Computed values

Task: estimate the hybrid DFT (HSE06) result for monoclinic AgNaSe4Y2 [P2/m, No. 10].
Answer: minimum first-shell coordination distance d_min of Se 2.858 Å and distance from selenium to the furthest atom in its first coordination sphere 2.990 Å

Task: estimate the r2SCAN+rVV10 result for Ca3Tl3SeS2Cl3 [Cm].
Answer: minimum first-shell coordination distance d_min of Se 2.910 Å and distance from selenium to the furthest atom in its first coordination sphere 3.041 Å

Q: What does hybrid DFT (HSE06) give for monoclinic O8SeTe3 [C2, No. 5] (remark: doubtful: two programs disagree under PBEsol)?
A: The minimum first-shell coordination distance d_min of Se is 1.670 Å and the distance from selenium to the furthest atom in its first coordination sphere is 1.670 Å.

Q: What does DFT (r2SCAN) give for monoclinic Se2SnTe2Zn2 [P2, No. 3]?
A: The minimum first-shell coordination distance d_min of Se is 2.480 Å and the distance from selenium to the furthest atom in its first coordination sphere is 2.589 Å.

Q: What does r2SCAN+D3(BJ) give for monoclinic Hf2SSe5Ti [Cm, No. 8]?
A: The minimum first-shell coordination distance d_min of Se is 2.558 Å and the distance from selenium to the furthest atom in its first coordination sphere is 2.676 Å.

Task: estimate the DFT (r2SCAN) result for SrCaYAgSe4 [P2/m].
Answer: minimum first-shell coordination distance d_min of Se 2.858 Å and distance from selenium to the furthest atom in its first coordination sphere 3.086 Å

Q: What does hybrid DFT (HSE06) give for rhombohedral Pb2SeSn2Te3 [R3m, No. 160] (+0.5% biaxial strain in the (0001) plane) (remark: doubtful: the cells may differ in a second way, such as a distortion that only some of them made, so their differences needn't come from the stated change)?
A: The minimum first-shell coordination distance d_min of Se is 3.033 Å and the distance from selenium to the furthest atom in its first coordination sphere is 3.138 Å.

Task: estimate the DFT (r2SCAN) result for monoclinic Cd3Hg3Se2Te4 [Cm, No. 8].
Answer: minimum first-shell coordination distance d_min of Se 2.663 Å and distance from selenium to the furthest atom in its first coordination sphere 2.723 Å